Computed values

HfZrTi2Te8 (No. 10), -0.75% uniaxial deformation along [100] by rev-vdW-DF2 => near-Fermi-level density of states (DOS, window half-width ≈ 0.4 eV) 0.443 states/eV per atom, elastic strain energy 0.399 meV atom⁻¹, tension-positive uniaxial stress -0.572 GPa
TiCoSi (F-43m) by DFT-PBEsol => frequency of the lowest Γ-point optical mode (negative values denote imaginary frequencies) 213.5 1/cm